Calculated properties

Q: What does PBEsol give for Ta4GaTe2Se2S4 [#44] (remark: doubtful: the cell and its end members may not have kept one structure)?
A: The energy of mixing from Ta4GaTe4S4 and Ta4GaSe4S4 in the F-43m structure is 8.137 meV/atom.